First-principles data

[r2SCAN meta-GGA] La4FeAg [C2/c]: Fe local moment = 2.38 μ_B
[r2SCAN meta-GGA] Mg4Au3Ge [P4/mmm]: bare Drude plasma energy = 8.32 eV, lowest principal unscreened plasma frequency = 7.26 eV, position of the lowest plasmon resonance = 9.77 eV, localised surface plasmon Q factor (−ε_1/ε_2) for 633 nm light = 2.6, opaque-surface solar absorptance α_sol = 13 %, luminous transmittance of a 10 nm thick film = 27 %
[r2SCAN+U] CsTl2V3F12 [R-3m]: V–F nearest-neighbor distance = 1.89 angstrom, Tl–F nearest-neighbor distance = 2.56 angstrom, Cs–F nearest-neighbor distance = 2.91 angstrom
[r2SCAN+U] Na2TlPuI6 [R3, #146]: magnitude of the Pu spin magnetic moment with spin-orbit coupling = 4.77 μ_B, total m_s (with SOC) = 4.86 μB per formula unit
[r2SCAN meta-GGA] VCrMnRu [F-43m]: bare Drude plasma energy = 1.84 eV, position of the lowest plasmon resonance = 9.51 eV, opaque-surface solar absorptance α_sol = 41 %, luminous transmittance of a 10 nm thick film = 12 %, mean imaginary part of the interband dielectric function from 800 to 2500 nm = 44
[r2SCAN meta-GGA] CuAu6 [R-3m, #166]: atomic volume = 16.9 A^3/atom
[r2SCAN meta-GGA] NiPd2Al3 [P4/mmm, #123]: interband ε_2 at 0.5 eV = 27, interband ε_2 at 0.75 eV = 7.1, interband ε_2 at 1 eV = 2.6, interband ε_2 at 1.25 eV = 1.5, interband ε_2 at 1.5 eV = 1.3, interband ε_2 at 2 eV = 3.3
[r2SCAN meta-GGA] Mg6CuAg5 [Cmmm]: plasma frequency = 7.89 eV, Fermi velocity v_F (rms) = 12.5 ×10⁵ m/s, resistivity–mean free path product (ρλ) = 10.2 ×10⁻¹⁶ Ω m², minimum plasma energy ħω_p = 7.64 eV, maximum plasma frequency = 8.05 eV, resistivity–mean free path product along the best axis = 9.83 ×10⁻¹⁶ Ω m²